We ran r2SCAN+rVV10 on a short-circuited Ti(0001)/HfO$_{2}$(001)/Ti(0001) capacitor with a polar Pca2_1 film (8 cation planes thick, hcp Ti strained to fit the film, abrupt single-domain model, polarization counted from cubic fluorite) (remark: this method missed its lab check; includes any change in the interface's bonding) and found that its n-type SBH difference between polarization states (away from minus toward the electrode) is 0.31 eV and its eff. screening length is 0.027 Å.

When wurtzite Al$_{0.86}$Sc$_{0.14}$N(0001) sandwiched between short-circuited W-terminated WN(0001) electrodes (8 cation planes thick, ordered alloy with zigzag chains of the rarer cation, NiAs-type WN strained to fit the film, abrupt single-domain model) is calculated with PBEsol on r2SCAN+rVV10 geometries (remark: the same calculation in r2SCAN+rVV10 missed its lab check; includes any change in the interface's bonding), the n-type SBH difference between polarization states (away from minus toward the electrode) is -0.70 eV.

We ran r2SCAN+rVV10 on polar o-phase (Pca21) Hf$_{0.5}$Zr$_{0.5}$O$_{2}$(001) with TaC(110) top and bottom contacts shorted together (8 cation planes thick, ordered alloy, rock-salt TaC strained to fit the film, abrupt single-domain model, polarization counted from cubic fluorite) (remark: this method missed its lab check; includes any change in the interface's bonding) and found that its n-type SBH difference between polarization states (away from minus toward the electrode) is 1.21 eV and its eff. screening length is 0.137 Å.

When the Ir(111)/Pca2_1-Hf$_{0.5}$Zr$_{0.5}$O$_{2}$(111)/Ir(111) junction in short circuit (6 cation planes thick, ordered alloy, fcc Ir strained to fit the film, abrupt single-domain model, polarization counted from cubic fluorite, with 1/2 N added for each outermost cation at its top interface, at the top electrode) is calculated with RPBE on r2SCAN+rVV10 geometries (remark: the same calculation in r2SCAN+rVV10 missed its lab check; includes any change in the interface's bonding), the n-type SBH difference between polarization states (away from minus toward the electrode) is 0.48 eV.

When a short-circuited W(110)/ZrO$_{2}$(001)/W(110) capacitor with a polar Pca2_1 film (8 cation planes thick, bcc W strained to fit the film, abrupt single-domain model, polarization counted from cubic fluorite, with 1 O removed for each outermost cation at its top interface, at the top electrode) is calculated with spin-polarized r2SCAN+rVV10 on geometries relaxed without spin (remark: the same calculation in r2SCAN+rVV10 missed its lab check; includes any change in the interface's bonding), the n-type SBH difference between polarization states (away from minus toward the electrode) is 0.79 eV.

When a shorted capacitor of polar (Pca21) Hf0.5Zr0.5O2 (001) between O-ended RuO2(100) electrodes (8 cation planes thick, ordered alloy, rutile RuO2 strained to fit the film, abrupt single-domain model, polarization counted from cubic fluorite, with 1/2 H added for each outermost cation at its top interface, at the top electrode) is calculated with LDA on r2SCAN+rVV10 geometries (remark: the same calculation in r2SCAN+rVV10 missed its lab check; an electrode reconstructed; sensitive to spin; includes any change in the interface's bonding), the n-type SBH difference between polarization states (away from minus toward the electrode) is 0.75 eV.

When a shorted capacitor of wurtzite Al0.67Sc0.33N (0001) between Ti-ended TiN(111) electrodes (8 cation planes thick, ordered alloy with zigzag chains of the rarer cation, rock-salt TiN strained to fit the film, abrupt single-domain model, with 1 N removed and 1 O added for each outermost cation at its top interface, at the bottom electrode) is calculated with r2SCAN+rVV10 (remark: this method missed its lab check; the electrode is strained by up to 5.6%; a band edge is near the Fermi level in r2SCAN+rVV10, so carriers may spill into the film; includes any change in the interface's bonding), the n-type SBH difference between polarization states (away from minus toward the electrode) is -1.31 eV and the eff. screening length is -0.054 Å.

When a wurtzite Al$_{0.67}$Sc$_{0.33}$N(0001) capacitor with short-circuited Pt(111) electrodes (8 cation planes thick, ordered alloy with zigzag chains of the rarer cation, fcc Pt strained to fit the film, abrupt single-domain model, with Ga in place of all the outermost cations at its top interface, at the top electrode) is calculated with RPBE on r2SCAN+rVV10 geometries (remark: the same calculation in r2SCAN+rVV10 missed its lab check; includes any change in the interface's bonding), the n-type SBH difference between polarization states (away from minus toward the electrode) is -0.60 eV.

We ran PBEsol on r2SCAN+rVV10 geometries on a wurtzite AlN(0001) capacitor with short-circuited V(111) electrodes (8 cation planes thick, bcc V strained to fit the film, abrupt single-domain model) (remark: the same calculation in r2SCAN+rVV10 missed its lab check; an electrode reconstructed; includes any change in the interface's bonding) and found that its n-type SBH difference between polarization states (away from minus toward the electrode) is 0.28 eV.

When wurtzite Al$_{0.86}$Sc$_{0.14}$N(0001) sandwiched between short-circuited Mo-terminated MoN(0001) electrodes (8 cation planes thick, ordered alloy with zigzag chains of the rarer cation, NiAs-type MoN strained to fit the film, abrupt single-domain model) is calculated with RPBE on r2SCAN+rVV10 geometries (remark: the same calculation in r2SCAN+rVV10 missed its lab check; includes any change in the interface's bonding), the n-type SBH difference between polarization states (away from minus toward the electrode) is -0.58 eV.

When a shorted capacitor of polar (Pca21) Hf0.5Zr0.5O2 (111) between Ru(0001) electrodes (6 cation planes thick, ordered alloy, hcp Ru strained to fit the film, abrupt single-domain model, polarization counted from cubic fluorite, with Al in place of the metal of the electrode's first plane at its top interface, at the top electrode) is calculated with PBEsol on r2SCAN+rVV10 geometries (remark: the same calculation in r2SCAN+rVV10 missed its lab check; includes any change in the interface's bonding), the n-type SBH difference between polarization states (away from minus toward the electrode) is -0.22 eV.

We ran LDA on r2SCAN+rVV10 geometries on a ferroelectric Pca2_1 ZrO$_{2}$(001) film sandwiched between Ti-terminated TiB$_{2}$(0001) electrodes under short-circuit conditions (8 cation planes thick, AlB2-type TiB2 strained to fit the film, abrupt single-domain model, polarization counted from cubic fluorite) (remark: the same calculation in r2SCAN+rVV10 missed its lab check; includes any change in the interface's bonding) and found that its n-type SBH difference between polarization states (away from minus toward the electrode) is 0.31 eV.

We ran TASK on r2SCAN+rVV10 geometries on a short-circuited Mo(110)/ZrO$_{2}$(001)/Mo(110) capacitor with a polar Pca2_1 film (8 cation planes thick, bcc Mo strained to fit the film, abrupt single-domain model, polarization counted from cubic fluorite, with 1/2 O removed and 1/2 F added for each outermost cation at its top interface, at the top electrode) (remark: the same calculation in r2SCAN+rVV10 missed its lab check; includes any change in the interface's bonding) and found that its n-type SBH difference between polarization states (away from minus toward the electrode) is -0.30 eV.

When a shorted capacitor of polar (Pca21) Hf0.5Zr0.5O2 (001) between Ti-ended TiN(111) electrodes (8 cation planes thick, ordered alloy, rock-salt TiN strained to fit the film, abrupt single-domain model, polarization counted from cubic fluorite, with 1/2 O removed and 1/2 N added for each outermost cation at its top interface, at the top electrode) is calculated with LDA on r2SCAN+rVV10 geometries (remark: the same calculation in r2SCAN+rVV10 missed its lab check; includes any change in the interface's bonding), the n-type SBH difference between polarization states (away from minus toward the electrode) is 0.55 eV.

We ran RPBE on r2SCAN+rVV10 geometries on a ferroelectric Pca2_1 Hf$_{0.5}$Zr$_{0.5}$O$_{2}$(001) film sandwiched between Mo-terminated MoN(0001) electrodes under short-circuit conditions (8 cation planes thick, ordered alloy, NiAs-type MoN strained to fit the film, abrupt single-domain model, polarization counted from cubic fluorite) (remark: the same calculation in r2SCAN+rVV10 missed its lab check; the electrode is strained by up to 8.1%; includes any change in the interface's bonding) and found that its n-type SBH difference between polarization states (away from minus toward the electrode) is -0.93 eV.

When polar o-phase (Pca21) ZrO$_{2}$(001) with WSi$_{2}$(110) top and bottom contacts shorted together (8 cation planes thick, tetragonal WSi2 strained to fit the film, abrupt single-domain model, polarization counted from cubic fluorite) is calculated with TASK on r2SCAN+rVV10 geometries (remark: the same calculation in r2SCAN+rVV10 missed its lab check; the electrode is strained by up to 7.2%; includes any change in the interface's bonding), the n-type SBH difference between polarization states (away from minus toward the electrode) is -1.18 eV.

We ran PBEsol with a finer k-mesh on r2SCAN+rVV10 geometries on a short-circuited Au(001)/PbTiO$_{3}$(001)/Au(001) capacitor with a tetragonal P4mm film (17 cation planes thick, ending in TiO2, fcc Au strained to fit the film, abrupt single-domain model) (remark: the same calculation in r2SCAN+rVV10 missed its lab check; the electrode is strained by up to 5.7%; sensitive to the k-mesh; a band edge is near the Fermi level in r2SCAN+rVV10, so carriers may spill into the film; includes any change in the interface's bonding) and found that its n-type SBH difference between polarization states (away from minus toward the electrode) is 0.93 eV.

When a short-circuited W(110)/Hf$_{0.5}$Zr$_{0.5}$O$_{2}$(001)/W(110) capacitor with a polar Pca2_1 film (8 cation planes thick, ordered alloy, bcc W strained to fit the film, abrupt single-domain model, polarization counted from cubic fluorite, with Ti in place of the metal of the electrode's first plane at its top interface, at the bottom electrode) is calculated with spin-polarized r2SCAN+rVV10 on geometries relaxed without spin (remark: the same calculation in r2SCAN+rVV10 missed its lab check; a band edge is near the Fermi level in r2SCAN+rVV10, so carriers may spill into the film; electrons in the film probably pin an interface's barrier; includes any change in the interface's bonding), the n-type SBH difference between polarization states (away from minus toward the electrode) is -0.68 eV.

We ran PBEsol with a finer k-mesh on r2SCAN+rVV10 geometries on a shorted capacitor of wurtzite Al0.67Sc0.33N (0001) on Pt(111) and under Hf-ended HfN(111) (8 cation planes thick, ordered alloy with zigzag chains of the rarer cation, fcc Pt and rock-salt HfN strained to fit the film, abrupt single-domain model, at the bottom electrode) (remark: the same calculation in r2SCAN+rVV10 missed its lab check; a band edge may be pinned at the Fermi level; includes any change in the interface's bonding) and found that its n-type SBH difference between polarization states (away from minus toward the electrode) is -0.57 eV.

When a wurtzite AlN(0001) capacitor with short-circuited Pt(111) electrodes (8 cation planes thick, fcc Pt strained to fit the film, abrupt single-domain model, with 1 N added for each outermost cation at its top interface, at the top electrode) is calculated with TASK on r2SCAN+rVV10 geometries (remark: the same calculation in r2SCAN+rVV10 missed its lab check; an electrode reconstructed; includes any change in the interface's bonding), the n-type SBH difference between polarization states (away from minus toward the electrode) is 1.88 eV.

We ran r2SCAN+rVV10 on a short-circuited Mo(110)/HfO$_{2}$(001)/Mo(110) capacitor with a polar Pca2_1 film (8 cation planes thick, bcc Mo strained to fit the film, abrupt single-domain model, polarization counted from cubic fluorite, with 1 O added for each outermost cation at its top interface, at the bottom electrode) (remark: this method missed its lab check; includes any change in the interface's bonding) and found that its n-type SBH difference between polarization states (away from minus toward the electrode) is -0.45 eV and its eff. screening length is -0.036 Å.

When a shorted capacitor of polar (Pca21) ZrO2 (111) between Ru(0001) electrodes (6 cation planes thick, hcp Ru strained to fit the film, abrupt single-domain model, polarization counted from cubic fluorite, with 1/2 F added for each outermost cation at its top interface, at the bottom electrode) is calculated with PBEsol with a finer k-mesh on r2SCAN+rVV10 geometries (remark: the same calculation in r2SCAN+rVV10 missed its lab check; rough, as the potential in the film isn't linear; includes any change in the interface's bonding), the n-type SBH difference between polarization states (away from minus toward the electrode) is -0.13 eV.

We ran PBEsol on r2SCAN+rVV10 geometries on a ferroelectric Pca2_1 HfO$_{2}$(001) film sandwiched between Nb-terminated NbN(111) electrodes under short-circuit conditions (8 cation planes thick, rock-salt NbN strained to fit the film, abrupt single-domain model, polarization counted from cubic fluorite) (remark: the same calculation in r2SCAN+rVV10 missed its lab check; includes any change in the interface's bonding) and found that its n-type SBH difference between polarization states (away from minus toward the electrode) is -0.81 eV.

We ran r2SCAN+rVV10 on the short-circuited Ru/wz-Al$_{0.67}$Sc$_{0.33}$N/Ru heterostructure with all layers (0001)-oriented (10 cation planes thick, ordered alloy with zigzag chains of the rarer cation, hcp Ru strained to fit the film, abrupt single-domain model) (remark: this method missed its lab check; includes any change in the interface's bonding) and found that its n-type SBH difference between polarization states (away from minus toward the electrode) is -0.32 eV and its eff. screening length is -0.013 Å.